Computed values

hexagonal Mg2PtSn (P63/mmc), (0001) facet, 8.4 Å thick by r²SCAN (remark: doubtful) -> DOS near EF (about ±0.2 eV) 0.327 states/eV per atom
trigonal Pt3Ag2 (P-3m1) by HSE06 -> DOS near EF (about ±0.2 eV) 0.485 states/eV per atom
Mg4PdZn2, (0001)-oriented film, ~7 Å thick, indexed on the ordered crystal's axes, outermost Mg replaced by In by PBEsol (remark: doubtful) -> DOS near EF (about ±0.2 eV) 0.485 states/eV per atom
monoclinic MoRuGe4 (P21/m), (010) facet, 7.0 Å thick by PBEsol -> DOS near EF (about ±0.2 eV) 0.411 states/eV per atom
DySe, (001)-oriented film, approximately 12 Å thick, with Y on the outermost Dy sites by PBEsol -> DOS near EF (about ±0.2 eV) 2.000 states/eV per atom, spin polarization near the Fermi level -78.07 %, largest atomic spin magnetic moment 4.476 Bohr magnetons
tetragonal MgZr2Mo (P4/mmm) by HSE12s -> DOS near EF (about ±0.2 eV) 0.777 states/eV per atom, mean Fermi velocity ⟨vF⟩ 3.651 10⁵ m/s
tetragonal CrAl8 (I4/mmm), (001) facet, 5.9 Å thick by PBEsol -> DOS near EF (about ±0.2 eV) 0.667 states/eV per atom, spin polarization near the Fermi level 5.86 %, largest atomic spin magnetic moment 3.236 Bohr magnetons
tetragonal Y3CBi (P4/mbm) by HSE06 -> DOS near EF (about ±0.2 eV) 0.520 states/eV per atom
orthorhombic HfNb11 (Cmmm), (010) facet, 7.0 Å thick by PBEsol -> DOS near EF (about ±0.2 eV) 1.383 states/eV per atom
Hf2ZrTiTe8 (C2/m), sheet, 2 layers by N12 -> DOS near EF (about ±0.2 eV) 0.324 states/eV per atom
MgPd2Cu, (110) film, about 11 Å thick by vdW-DF -> DOS near EF (about ±0.2 eV) 0.259 states/eV per atom
Mg5In4Al (P4/mmm), (110) surface, 6.8 Å film by MS-PBEl -> DOS near EF (about ±0.2 eV) 0.482 states/eV per atom